Q: What does r2SCAN+rVV10 give for a film of Ni(111) on LiTaO3(11−20) (lithium niobate type)?
A: The spacing is 1.45 Å.

Task: estimate the r2SCAN+rVV10 result for Os(0001) on CaSnO3(001) (orthorhombic perovskite structure).
Answer: spacing 1.50 Å